Simulation summary

[r2SCAN] non-crystalline Ga-Zn oxide of metal composition Ga:Zn = 5:1, O atom (bonded to 1 Ga and 2 Zn; 3.96 Å from the defect) at an O vacancy holding one H (charge +1; as H on metal; the missing O was bonded to 3 Ga; nearest metals Ga at 1.7 Å, Ga at 2.7 Å, Ga at 2.8 Å, Ga at 3.1 Å and Ga at 3.4 Å) (remark: not checked against measurements; a learned potential made the glass; without the cell's charged background, about 0.2 eV higher per unit of positive charge; with the core hole its sign may differ): initial-state O 1s binding-energy shift (relative to its element's mean in the defect-free film) = -0.34 eV, initial-state O 1s binding-energy shift (relative to the same atom without the defect) = -0.06 eV
[HSE06] alpha-quartz SiO2 (P3221), Ge on Si's site next to Mg on Si's site, charge -1, spin 1/2, about C1 symmetry, nucleus: O with 1 Si at 1.61 Å and 1 Mg at 1.92 Å, 2.57 Å from the atom with the most spin (remark: HSE06, which gave the structure, may spread the hole too far): isotropic ¹⁷O hyperfine coupling a = -43.2 MHz, axial ¹⁷O hyperfine coupling b (A∥ = a + 2b) = -61.3 MHz, quadrupole coupling eQVzz/h of ¹⁷O = -5.96 MHz, field-gradient asymmetry η = 0.85, net spin on the atom (in its Voronoi cell) = 0.388 electrons, net s spin on the atom (in its PAW sphere) = 0.008 electrons
[harmonic transition-state theory on rev-vdW-DF2] Cl loss from TaCl5* to give TaCl4* and Cl* on the Al-terminated (110) facet of Al3Ta already carrying 17.9 Ta adatoms per nm², 1.4 nm² cell (remark: this method missed its lab check on clean surfaces' barriers; may be too fast, as any rise to the separated fragments isn't counted; further bonds break past the saddle): log10 of the reaction probability per collision from the gas (300 °C) = 0.0
[transition-state theory on rev-vdW-DF2//r2SCAN+rVV10] a-Al2O3 surface, F surface density 7.2 nm⁻², ligand transfer F* + SiCl(CH3)3 → Cl* + SiF(CH3)3, which hands Cl to a top Al atom (originally bonded to 2 O and 2 F), 1.11 nm² cell (remark: r2SCAN+rVV10 missed its lab check on barriers; one patch of a glass that a learned potential made; the barrier may be largely the molecule's release from another site; the surface is metastable, as it has a lower form): log10 of the rate of crossing the barrier in s⁻¹ (from the gas at 1 Torr, per free site, 150 °C) = -3.4, log10 of the rate of crossing the barrier in s⁻¹ (from the gas at 1 Torr, per free site, 250 °C) = -2.8, log10 of the rate of crossing the barrier in s⁻¹ (from the gas at 1 Torr, per free site, 350 °C) = -2.3, log10 of the rate constant of crossing the barrier in s⁻¹ (from the adsorbed state, 150 °C) = 0.0, log10 of the rate constant of crossing the barrier in s⁻¹ (from the adsorbed state, 250 °C) = 2.2, log10 of the rate constant of crossing the barrier in s⁻¹ (from the adsorbed state, 350 °C) = 3.7
[r2SCAN] V_O near the GeO2/Ge(110) interface, 0.6 Å into the amorphous GeO2 from interface 1, at a site bonded to 2 Ge, Fermi level at the VBM of Ge, against O2 molecules (remark: one site in one model; not checked against measurements): formation energy (charge +1) = 3.74 eV, formation energy (charge 0) = 2.68 eV
[HSE06] tetragonal ordered In0.5Al0.5P (P-4m2), gadolinium substitutional on aluminum (Gd_Al), with the pure elements as reservoirs (remark: the guest's 4f shell is frozen; not checked against measurements): formation energy with Fermi level in mid gap = -0.35 eV, most stable charge with Fermi level in mid gap = 0.00 e, formation energy with Fermi level at valence band top (charge 0) = -0.35 eV
[HSE06] Ga dangling bond with three N back-bonds plus an added H atom near the interface between SiO2 and the polar faces of GaN, 0.6 Å into the GaN from interface 1, the Ga face, (0001), of GaN against SiO2 (remark: one site in one model; a lower structure may be missing; a form with H as a separate proton is probably lower; not checked against measurements): binding energy (positive if bound) relative to a free H atom (charge 0 before and after) = 3.29 eV, binding energy (positive if bound) relative to a free H atom (Fermi level at the VBM of GaN) = 0.36 eV
[HSE06 on r2SCAN+rVV10 geometries] 6-layer MoS2 (stacking AbA, CaC, AbA, BcB, CaC, AbA), sites lettered from the bottom, anions in capitals (remark: not checked against measurements): share of the valence band maximum on layer 6 from the bottom = 14 %, conduction band minimum relative to the vacuum above (at K) = -4.423 eV, share of the conduction band minimum on layer 1 from the bottom = 0.00 %, share of the conduction band minimum on layer 2 from the bottom = 100 %, share of the conduction band minimum on layer 3 from the bottom = 0.00 %, share of the conduction band minimum on layer 4 from the bottom = 0.00 %
[rev-vdW-DF2] SiH3Br* on ScSi(010) (Sc/Si termination, cell with c < a < b) (remark: some starts fell apart, so it may be short-lived): zero-point energy change on adsorption = -0.07 eV, net Bader charge on the adsorbate = -1.20 e, work function change on adsorption (one adsorbate per 1.16 nm²) = 0.81 eV, highest harmonic wavenumber of the adsorbate = 2046 cm-1
[optB88-vdW//rev-vdW-DF2] reaction Ru(tmm)(CO)3* → Ru(CO)3* + tmm* on Al-terminated RuAl(100) precovered with 16.1 H per nm², 1.61 nm² cell, tmm: trimethylenemethane (remark: the same calculation in rev-vdW-DF2 missed its lab check on clean surfaces' barriers; DFT didn't follow the whole path; the clean surface's value is doubtful; it binds differently on the clean surface; the top lies below the separated reactants or products): energy of the transition state less that on the clean surface, both relative to the gas = -0.87 eV
[r2SCAN] amorphous In-Zn oxide (In:Zn = 5:1), O atom (of a hydroxyl; neighbours Zn at 2.17 Å (which has 5 O), In at 2.19 Å (5 O), In at 2.34 Å (6 O); H at 0.969 Å; 0.97 Å from the defect) at interstitial H (charge +1; as a hydroxyl; nearest metals Zn at 2.5 Å, In at 2.6 Å, In at 2.6 Å, In at 3.0 Å and Zn at 3.2 Å) (remark: not checked against measurements; a learned potential made the glass; without the cell's charged background, about 0.2 eV higher per unit of positive charge; with the core hole its sign may differ): initial-state O 1s binding-energy shift (relative to its element's mean in the defect-free film) = 1.32 eV, initial-state O 1s binding-energy shift (relative to the same atom without the defect) = 1.84 eV
[r2SCAN] non-crystalline In-Zn oxide of metal composition In:Zn = 2:1, Zn atom (bonded to 5 O; 3.58 Å from the defect) at interstitial H (charge -1; as H on metal; nearest metals In at 1.9 Å, In at 1.9 Å, In at 2.5 Å, In at 3.1 Å and In at 3.4 Å) (remark: not checked against measurements; a learned potential made the glass; the structure isn't a minimum in HSE06; usually not the lowest form at this charge; includes a lasting rearrangement of the glass; without the cell's charged background, about 0.2 eV higher per unit of positive charge; with the core hole its sign may differ): initial-state Zn 1s binding-energy shift (relative to its element's mean in the defect-free film) = 0.08 eV, initial-state Zn 1s binding-energy shift (relative to the same atom without the defect) = -0.01 eV
[HSE06] interstitial H near the HfO2–GaAs(001) interface (Ga-terminated GaAs), 5.4 Å into the GaAs from interface 2, the lower cation-terminated (001) face of GaAs against HfO2, bonded to 1 As + 1 Ga at charge +1, bonded to 1 Ga at charge -1 (remark: one site in one model; its depth differs with its charge; this method missed its lab check; includes rebonding): mass-weighted displacement ΔQ between the charge states (+1/-1) = 10.3 amu^½ Å
[rev-vdW-DF2 on r2SCAN+rVV10 geometries] silicon oxycarbide (amorphous, 9 at% C, 0 at% H, model formula Si42C10O64), reaction Si-C + H2S → Si-SH + H-C of one molecule with one Si-C bond, at one 1.93 Å bond picked as typical, with the attacked Si bonded to 2 O and 2 C, and the leaving C to 4 Si at angles of 108°, 111° and 127° to the bond (remark: barely checked against measurements; the glass is a bond-switching model; probably about 0.2 eV too low, to judge by coupled cluster on molecules): transition-state energy (relative to the free gas and the empty glass) = 2.96 eV, activation barrier (from the molecule's lowest state beside the bond) = 3.37 eV
[r2SCAN] hexagonal CdSe (P63mc), wurtzite structure, in tension along [0001], other stresses relaxed (remark: on a k-mesh that may miss the band edges): calculated band gap (at 12.5% tensile strain) = 0.48 eV, calculated band gap (at 15% tensile strain) = 0.42 eV, calculated band gap (at 16.5% tensile strain) = 0.43 eV, calculated band gap (at 17.5% tensile strain) = 0.44 eV, calculated band gap (at 18.1% tensile strain) = 0.50 eV, calculated band gap (at 18.8% tensile strain) = 0.55 eV
[r2SCAN on r2SCAN+rVV10 geometries] hydroxylated bixbyite In2O3(111) surface with 3.4 bridging OH groups per nm², C atom (in C2H6InO3; bonded to 3 H and In) of the adsorbed product of the step O-InMe2* + O3 → O-InMe(CH2-OOOH)* (earlier: InMe3 binds at O-H and loses Me as CH4), coverage 0.56 per nm² (remark: the product may have lower forms): Bader charge of C (ground state) = -0.39 e, Bader charge of C (with the core hole, counting its charge) = -1.20 e, adsorbate's gain of Bader electrons with the core hole (which overstates the charge transfer) = 0.16